1. Cs4Ni3F10 in Cmce: r2SCAN+U shortest Ni–F bond length 1.94 Å, shortest Cs–F bond length 2.93 Å
2. Sn3Y in #139: DFT-r2SCAN Sn–Sn nearest-neighbor distance 3.14 Å, shortest Y–Sn bond length 3.14 Å